Calculated properties

| compound | space group | case | theory | result | lab value |
|---|---|---|---|---|---|
| AgCuMgAlSe4 | I-4, no. 82 | wavelength: 1064, thickness: 10 | r2SCAN+rVV10 | smallest eigenvalue of the plasma frequency tensor 1.32 eV; middle principal plasma frequency normalised by the highest 1; photon-energy span of the optically clear window above the lowest-lying plasmon mode 0.00 eV; reflectance at 1064 nm 38 %; −ε1/ε2 at 1064 nm 0.42; L* 43 | - |
| cesium auride (CsAu) | Fm-3m, no. 225 | (100)-oriented surface | r2SCAN | ionization potential 4.7 eV | CsAu (Pm-3m): ionisation energy = 4 eV (photoemission threshold) |
| RhBi3 | Im-3, no. 204 | - | r2SCAN | atomic volume 29 Å³ per atom | - |
| Ti2AlC2 | P-6m2, no. 187 | - | r2SCAN | formation energy from the elements -0.7 eV per atom | - |
| Ag2ZnSiTe4 | I-4, no. 82 | temperature: 600, bands: hse06, carriers: electrons, doping: 19 | strained cells' levels (r2SCAN, without spin-orbit coupling) | electron deformation potential 5.7 eV | - |
| GdIn3O6 | Ia-3, no. 206 | - | r2SCAN | formation energy from the elements -2.3 eV per atom | - |
| Ba6Lu2Ti4O17 | P6_3/mmc, no. 194 | - | r2SCAN+U | atomic volume 15 Å³ per atom | - |
| PmCu2BS4(011) surface | Ama2, no. 40 | - | r2SCAN | E_surf 0.6 J/m2 | - |
| K2Na2O | P6_3/mmc, no. 194 | non-spin-polarized | r2SCAN | theoretical energy band gap 0.0 eV | - |
| Cu2SiF8 | C2/m, no. 12 | - | r2SCAN+U+rVV10 | net magnetization 0.0 μB per atom | - |
| InBi9Sb2 | P-3m1, no. 164 | - | r2SCAN+rVV10 | imaginary part of the interband dielectric function averaged over 800–2500 nm 72.3; mean absorption cross section per unit volume of a small sphere in water at wavelengths from 700 to 1350 nm 0.4 μm² per μm³; mean absorption cross section per unit volume of a small sphere in water at wavelengths from 400 to 700 nm 2.4 μm² per μm³ | - |
| Hf4Nb2O13 | Ima2 | - | MPB, on r2SCAN with the gap of HSE06 | shortest anomalous-dispersion wavelength λ_min of a waveguide 568 nm | - |